DFT results

- hydroxylated monoclinic HfO2(-111), with 2.3 terminal OH and 2.3 bridging OH per nm², surface Hf atom (bonded to 6 O, and to N of the adsorbate; 1.7 Å below the adsorbate-free surface's top heavy atom) beside intact adsorbed NH, coverage 0.76 per nm²: r²SCAN on r²SCAN+rVV10 geometries net Bader charge of the hafnium atom in the ground state 2.62 e, Bader charge on Hf in the core-hole state, including the charge of the hole 2.75 e